With r2SCAN+SOC, we obtain for the thallium beryllium bromide Tl2BeBr4 (P21/m, no. 11) a SOC-induced valence-band spin splitting of 0.00 meV, a VB spin-splitting coefficient α of 0.00 eV Å, a spin splitting of the conduction band of 0.00 meV and a conduction-band spin-splitting constant α of 0.00 eV Å.
Calculations on the Hf-Ru compound Hf3Ru (Immm, no. 71) with r2SCAN yield a mean imaginary dielectric constant ε₂ due to interband transitions at wavelengths of 800 to 2500 nm of 35.
Calculations on the strontium copper arsenide Sr3Cu4As4 (P-3m1, no. 164) with r2SCAN yield a mean imaginary dielectric constant ε₂ due to interband transitions at wavelengths of 800 to 2500 nm of 8.2.
Calculations on the silver mercury fluoride Ag3HgF7 (Cm, no. 8) with r2SCAN yield a cell volume per atom of 15.2 Å3/atom.
With r2SCAN, we obtain for the Zr-Rh-Cu compound Zr4Rh3Cu (Pmmm, no. 47) an imaginary part of the interband dielectric function at 0.5 eV of 51, an imaginary part of the interband dielectric function at 0.75 eV of 51, an imaginary part of the interband dielectric function at 1 eV of 43, an imaginary part of the interband dielectric function at 1.25 eV of 31, an imaginary part of the interband dielectric function at 1.5 eV of 22 and an imaginary part of the interband dielectric function at 2 eV of 11.
With r2SCAN, we obtain for SrRh2Ga2B (P4/mmm) a mean imaginary dielectric constant ε₂ due to interband transitions at wavelengths of 800 to 2500 nm of 23.
With r2SCAN, we obtain for Ce2FeO2S2 (C2/m, no. 12) a total magnetic moment per atom of 0.00 μB/atom.
With r2SCAN+rVV10, we obtain for MoS3TeW (P3m1, no. 156) a cell volume per atom of 19.8 Å3/atom.
Calculations on RbFeMo2O8 (P-3) with r2SCAN+U yield a TCW of -10 K.
Calculations on AmBaCaO6Sb (C2/c, no. 15) with r2SCAN yield a μ_Am of 5.29 Bohr magnetons.
With r2SCAN, we obtain for Sc2PdGa2 (P4/mbm) a C_abs/V of a small sphere in water (400–700 nm) of 18 μm²/μm³ and a C_abs/V of a small sphere in water (700–1350 nm) of 7.0 μm²/μm³.
Calculations on Cl6Cu2Sb (C2, no. 5) with r2SCAN+U+rVV10 yield a normalized first moment of the occupied Cl 3p projected density of states about the VBM of -2.89 eV.
With r2SCAN shifted to the HSE06 gap, we obtain for Li2TlHgF8 (I-4m2) a n⊥c (λ = 589 nm) of 1.78 and a refractive index at 589 nm for light polarized along c of 1.88.
With r2SCAN, we obtain for the chromium nickel silicide CrNi2Si3 (Pmc21, no. 26) a mean atoms-in-molecules (AIM) charge on Cr of 0.39 e, a mean atoms-in-molecules (AIM) charge on Ni of -0.54 e and a mean atoms-in-molecules (AIM) charge on Si of 0.23 e.
Calculations on the Nb-W-Fe compound Nb14WFe (Cmmm, no. 65) with r2SCAN yield a partial DOS of Nb 4d states at EF per eV and Nb atom of 0.99, a partial DOS of W 5d states at EF per eV and W atom of 0.62 and a partial DOS of Fe 3d states at EF per eV and Fe atom of 1.04.
With r2SCAN+rVV10, we obtain for C13H16Br2Zr (P-1, no. 2) a calculated E_gap of 2.14 eV.